Mo<sub>4</sub>Ru (space group R-3m, no. 166), (12-35) face by r2SCAN => work function φ 4.15 eV